Task: estimate the rev-vdW-DF2 result for SiH$_{3}$ on Si-terminated NbSi$_{2}$(10$\bar{1}$2) with 7.8 preadsorbed CH$_{3}$ per nm² (1.53 nm² cell) (remark: the surface itself rearranges; the layer rearranges into a higher form than its reference, and a lower one may exist; may include a further rebuilding of the surface).
Answer: shortest bond from adsorbate Si to surface Nb 2.61 Å, shortest bond from adsorbate Si to surface Si 2.67 Å, shortest bond from adsorbate H to surface Nb 1.94 Å and longest Si-H bond length within the adsorbate 1.65 Å

Q: What does vdW-DF2 give for SiH3(NMe2) adsorbed on bare Nb(110) (coverage 0.81 per nm², intact) (remark: at best metastable, as a reacted form is lower in r2SCAN+rVV10)?
A: The shortest bond from adsorbate Si to surface Nb is 2.71 Å.